DFT results

MgHgS2 [I-42d], Br_S, 1 in 16 / hybrid DFT (HSE06) / calculated widest gap near the Fermi level 2.130 eV / calculated gap between filled and empty levels 0.000 eV